At the r²SCAN level, GeO₂/Ge(001) interface with a nearby oxygen vacancy (5.1 Å into the amorphous GeO2 from interface 2, total charge 0, reaction: Ge-Ge + a free H atom → Ge• + H-Ge, or a bridge of H) (remark: one path at one site in one model; may include a change elsewhere in the stack; not checked against measurements) shows an energy of the final state relative to the neutral site alone and an isolated H atom of -2.32 eV.